AgAuInBS4 in I-4 / PBEsol+D3(BJ) (remark: doubtful: it includes the strain energy of another functional's geometry) / mixing enthalpy with respect to I-4 Ag2InBS4 and I-4 Au2InBS4: -0.967 meV/atom
ordered Mo0.25W0.75O3 in #6, +1.6% isotropic strain within the (001) plane / SCAN0 / calculated lowest direct bandgap: 3.118 eV
WAl intermetallic in #129, constrained to the WSi lattice / HSE06 / density of states within about 0.2 eV of the Fermi energy: 0.309 states/eV per atom / average band velocity magnitude at EF: 6.512 10⁵ m/s
BaInN (barium indium nitride) in #129 / AM05 / density of states within about 0.4 eV of the Fermi energy: 0.230 states/eV per atom